Computed values

We ran PBEsol at r2SCAN's lattice on the fluorine–magnesium complex (F$_\text{O}$–Mg$_\text{Si}$) in low quartz (SiO$_{2}$) (charge state -1, C1 symmetry) and found that its fluorine–silicon bond distance in the defect center is 1.619 Å. We ran RPBE at r2SCAN's lattice on a vacancy of Si next to interstitial F in diamond cubic Si (Fd-3m) (charge -1, Cs symmetry) (remark: the ground state's spin is unsure) and found that its bond length r(F–Si) at the defect centre (64-site cell, one-point Brillouin-zone sampling) is 1.654 Å.